Calculated properties

compound, case, functional, result
gaseous SeOF4, name: tetrafluorooxoselenium, ωB97M-V without VV10//ωB97X-D3(BJ), dipole moment μ 1.01 D
gaseous Pr(C2H12B2N)3 (C2H12B2N has SMILES [BH3-][N+]([BH3-])(C)C), "from the crystal with space group P21/c, 4 formula units per primitive cell", rev-vdW-DF2, μ 7.81 D
gaseous Mo(CO)3(PF3), name: tricarbonyl(trifluorophosphine)molybdenum, ωB97M-V without VV10//ωB97X-D3(BJ), dipole moment μ 4.39 D
neutral N atom interacting with a neutral Re atom in vacuum, "sign convention: + for a positive Re end, state: lowest found", scalar-relativistic r2SCAN, permanent dipole moment (PDM) at R = 0.2 Å -2.52 D; permanent dipole moment (PDM) at R = 0.25 Å -3.24 D; permanent dipole moment (PDM) at R = 0.3 Å -4.00 D; permanent dipole moment (PDM) at R = 0.35 Å -3.34 D; permanent dipole moment (PDM) at R = 0.4 Å -2.26 D; permanent dipole moment (PDM) at R = 0.45 Å -1.87 D
gaseous Al(CH3)I2, -, PBE0-D3(BJ), "molecular dipole moment 1.68 D; HOMO energy level -7.62 eV; calculated frontier orbital energy gap 6.14 eV; zero-point energy 98.5 kJ mol⁻¹; standard absolute entropy, 298 K 366 J/(mol K)"
gaseous MoF3Cl3, name: trichlorotrifluoromolybdenum, ωB97M-V without VV10//ωB97X-D3(BJ), dipole moment μ 0.92 D
gaseous Ru(CO)4(NMe3), -, PBE0-D3(BJ), μ 5.33 D; HOMO energy level -6.20 eV; calculated E_LUMO − E_HOMO 4.64 eV; ZPE 412.5 kJ mol⁻¹; S⦵(298 K) 508 J/(mol K); harmonic ν̃ of the most intense IR band 2044 cm⁻¹
gaseous [NbMe5]2, -, PBE0-D3(BJ), μ 0.01 D; HOMO energy level -7.07 eV; calculated E_LUMO − E_HOMO 5.30 eV; ZPE 920.4 kJ mol⁻¹; S⦵(298 K) 745 J/(mol K); harmonic ν̃ of the most intense IR band 3098 cm⁻¹
gaseous Ru(C14H16) (C14H16 has SMILES CC(CCc1ccc[cH-]1)c1ccc[cH-]1), "from the crystal with space group P21/c, 4 formula units per primitive cell, hypothetical packing copied from the Fe analogue", rev-vdW-DF2, μ 1.02 D; average Ru–C bond length 2.175 Å
neutral O atom interacting with a neutral Kr atom in vacuum, "sign convention: + for a positive Kr end, state: lowest found", scalar-relativistic r2SCAN, permanent dipole moment (PDM) at R = 0.45 Å 0.08 D; permanent dipole moment (PDM) at R = 0.5 Å 0.40 D; permanent dipole moment (PDM) at R = 0.6 Å -2.98 D; permanent dipole moment (PDM) at R = 0.7 Å -2.86 D; permanent dipole moment (PDM) at R = 0.8 Å -2.30 D; permanent dipole moment (PDM) at R = 0.9 Å -1.51 D
an isolated pair of neutral Li and Al atoms, "lowest electronic state found, positive if the Al end is positive", scalar-relativistic r2SCAN, permanent dipole moment (PDM) at R = 0.25 Å -1.93 D; permanent dipole moment (PDM) at R = 0.3 Å -1.42 D; permanent dipole moment (PDM) at R = 0.35 Å -0.71 D; permanent dipole moment (PDM) at R = 0.4 Å -0.25 D; permanent dipole moment (PDM) at R = 0.45 Å -0.02 D; permanent dipole moment (PDM) at R = 0.5 Å 0.03 D
gaseous WCl3(NH2)3, -, PBE0-D3(BJ), μ 7.38 D; HOMO energy level -8.02 eV; calculated E_LUMO − E_HOMO 4.73 eV; ZPE 222.3 kJ mol⁻¹; S⦵(298 K) 424 J/(mol K); harmonic ν̃ of the most intense IR band 687 cm⁻¹